Simulation summary

With r²SCAN+U, we obtain for CuO (C2/c) a shear modulus of 46 GPa and a Young's modulus of 127 GPa.

Calculations on CsClO4 (Pnma) with r2SCAN meta-GGA yield a shear modulus of 5 GPa and a Young's modulus of 14 GPa.

With r2SCAN meta-GGA, we obtain for InBiBa2O6 (Fm-3m) a shear modulus of 80 GPa and a Young's modulus of 200 GPa.

With r2SCAN meta-GGA, we obtain for Ga6CrTi11 (P-62m) a shear modulus of 52 GPa and a Young's modulus of 135 GPa.